First-principles data

When the band of the bend of OH bonded to Si (mixed with the motion of the slab's own bonds; the lower in wavenumber of 2 such; one mode per cell) at the reacting site after the step O-HfBr3* + NH3 → O-HfBr2(NH2)* + HBr (earlier: HfBr4 binds at O-H and loses Br as HBr) on α-cristobalite SiO2(101) with 4.9 single silanols per nm² (1.6 nm² cell) is calculated with r²SCAN+rVV10 (remark: such values missed their lab check in r2SCAN+rVV10; the product may have lower forms; less sure, as it couples to atoms that were held), the harmonic wavenumber is 862 cm^-1.